| Crystal | System | Method | Remark | Result |
|---|---|---|---|---|
| gas-phase reaction CH3C(NH)NH2 → CH3CN + NH3 | - | CCSD(T)//PBE0-D3(BJ) | not checked against measurements | enthalpy change for the reaction at 298 K 21.7 kJ mol⁻¹ |
| an extra La atom in amorphous AlN | mean over cells' lowest sites | r2SCAN meta-GGA | not checked against measurements; a learned potential made the glass | (3+/+) defect level above the top of the valence band 1.13 eV |